{"formula": "isolated neutral Ar–K atom pair", "case": "lowest-lying state found, taken as positive with the positive pole at K", "xc": "scalar-relativistic r²SCAN", "dipole moment μ at an interatomic distance of 0.45 Å [D]": 1.81, "dipole moment μ at an interatomic distance of 0.5 Å [D]": 1.34, "dipole moment μ at an interatomic distance of 0.6 Å [D]": 0.61, "dipole moment μ at an interatomic distance of 0.7 Å [D]": 0.27, "dipole moment μ at an interatomic distance of 0.8 Å [D]": 0.33, "dipole moment μ at an interatomic distance of 0.9 Å [D]": 0.31}